Calculated properties

Q: What does hybrid DFT (HSE06) give for a Lu–Ta defect pair (Lu_{Hf}–Ta_{Hf}) in monoclinic HfO2 (charge -1, spin 1/2, about C1 symmetry, nucleus: Hf with 7 O at 2.04 to 2.24 Å, 3.41 Å from the atom with the most spin)?
A: The net unpaired spin inside the atomic Voronoi polyhedron is 0.008 electrons, the s contribution to the site's PAW-sphere spin magnetisation is 0.001 electrons and the d-orbital spin population in the atom's PAW sphere is 0.007 electrons.

Task: estimate the r2SCAN on HSE06 geometries result for Mg on Si's site next to interstitial F in 4H-SiC [P63mc] (4H polytype, charge 0, spin 1/2, on the quasi-cubic site of Si, about Cs symmetry, nucleus: Si with 4 C at 1.85 to 1.90 Å, 1.85 Å from the atom with the most spin, mean of 2 alike).
Answer: net unpaired spin inside the atomic Voronoi polyhedron -0.003 electrons